First-principles data

## TlInSe2 (thallium indium diselenide) in Pmmn
r2SCAN+rVV10 results
crystallographic density Dx: 7.41 g/cm³
cohesive energy (E_coh): 3.24 eV per atom
observed: TlInSe2 (tetragonal, I4/mcm): density 7.18 g/cm³ (single crystal, 293 K)

## KLiBe2F6 in P42/nnm
r2SCAN+rVV10 results
volume per atom: 19 A^3/atom

## CLaRh3 in Pm-3m
phonons alone in r2SCAN, at 300 K results
electron mean free path λ at room temperature (r2SCAN): 18.1 nm

## Cl6CuK2Sb in Fm-3m
r2SCAN+rVV10 results
electron effective mass m*: 0.38 m0

## Ba3BrNO in P3m1
r2SCAN+rVV10 with independent particles and r2SCAN+rVV10's gap, where absorption reaches 1 per μm results
absorption onset (α = 1 μm⁻¹): 1.76 eV

## sulvanite-type Cu3TaSe4 in P-43m
r2SCAN+rVV10 results
formation energy: -0.6 eV per atom

## Cl3Li3MgTe in R3m
r2SCAN+rVV10 results
volume per atom: 24 A^3/atom

## GeKTl in P4_2/mmc
r2SCAN+rVV10 results
calculated electronic band gap: 0.0 eV

## PoSnTh2 in P-6m2
DFT (r2SCAN) results
volume per atom: 35 A^3/atom

## Al3Pd4Zn in R-3m
DFT (r2SCAN) results
volume per atom: 14 A^3/atom

## LiCaN in Pnma
HSE06+D3 results
calculated direct band gap: 2.65 eV
crystallographic density Dx: 2.53 g/cm³

## Al2Pt2Sr in I4/mmm
DFT (r2SCAN) results
planar-surface αs: 30 %
−ε1/ε2 at 633 nm: 1.10
R(633 nm): 74 %
luminous transmittance in daylight (10 nm film): 35 %

## Pd2InAl in Fm-3m
DFT (r2SCAN) results
lowest principal plasma energy: 8.24 eV
planar-surface αs: 27 %
−ε1/ε2 at 633 nm: 2.93
R(633 nm): 79 %
luminous transmittance in daylight (10 nm film): 65 %
reflectivity difference ΔR between polarisations at λ = 633 nm: 0 points

## KNaSiF6 (potassium sodium hexafluorosilicate) in F-43m
HSE06, on the structure from r2SCAN+rVV10 results
electronic contribution to the relative permittivity at the HSE06 level: 1.78

## BeBiHSr in P3m1
perturbation theory for phonon-assisted absorption (PBEsol, moved to HSE06's band edges) results
coefficient of phonon-mediated optical absorption at photon energies slightly above the gap: 246.3 per cm
indirect (phonon-assisted) absorption coefficient 0.2 eV above the bandgap at 10 K: 106.5 per cm

## C14 LuMg2 in P63/mmc
DFT (r2SCAN) results
crystallographic density Dx: 5.01 g/cm³
energy relative to competing phases: -13 meV/atom
cohesive energy (E_coh): 2.63 eV per atom
total density of states (TDOS) at EF: 0.76 per eV per atom

## Sb3Sc2Ti in R-3m
phonons alone in PBEsol, at 300 K results
electronic mean free path ℓ at room temperature: 6.4 nm

## Ge2As2SeCl4 in Imm2
r2SCAN+D4 results
formation energy: -0.6 eV per atom

## chalcopyrite ZnSnP2 in I-42d
DFT (r2SCAN) results
calculated Kane energy parameter of the lowest vertical band-to-band transition: 12.56 eV
calculated offset of the absorption edge above Eg: 0.06 eV

## As2O8SbTl in P-3
DFT (r2SCAN) results
formation energy: -1.3 eV per atom

## Cl6Na2Pt in R-3
r2SCAN+rVV10 results
formation energy: -1.4 eV per atom
observed: Cl6Na2Pt (phase not stated): formation enthalpy -272.1 kcal/mol (298 K)

## NaLuW2O8 (sodium lutetium tungstate) in I-4
hybrid DFT (HSE06) results
calculated electronic band gap: 5.3 eV

## Sb2TeY in P4/nmm
r2SCAN+rVV10 results
total magnetic moment per atom: 0.0 μB/atom

## AlNiSi2 in R-3m
r2SCAN+rVV10 results
formation energy: -0.4 eV per atom